Calculated properties

Crystal & Space group & Case & Functional & Remark & Volume [Å³ per atom] \\
\hline
MoWFe$_{6}$ & C2/m, monoclinic & superlattice period 2 + 2 & r2SCAN & doubtful & 12.6 \\